{"compound": "Nd2Rh2In", "space_group": "P4/mbm, no. 127", "method": "r2SCAN", "ω_p [eV]": 3.13, "Fermi-surface rms average of v_F [×10⁵ m/s]": 3.73, "bulk resistivity × electron mean free path [×10⁻¹⁶ Ω m²]": 20.2, "minimum plasma frequency [eV]": 2.55, "maximum plasma frequency [eV]": 4.05, "figure of merit ρλ along the optimal transport axis [×10⁻¹⁶ Ω m²]": 12.7}